When the Ti_Cu-B_i pair in copper [Fm-3m] (supercell with 108 lattice sites) is calculated with PBEsol on rescaled r²SCAN geometries (remark: not checked against measurements; the lone B has another site of nearly the same energy; only an order of magnitude, with no vibrational entropy), the base-10 logarithm of the mass-action constant for pair formation at 100 °C (dilute solution, concentrations per host atom) is 4.2 and the base-10 logarithm of the mass-action constant for pair formation at 400 °C (dilute solution, concentrations per host atom) is 2.7.